Calculated properties

W₃MoSe₄Te₃S (space group Pm, #6), shear strain of +2.25% between the [100] and [010] directions
functional: LDA
direction-averaged hole mass mh (harmonic mean): 1.150 m₀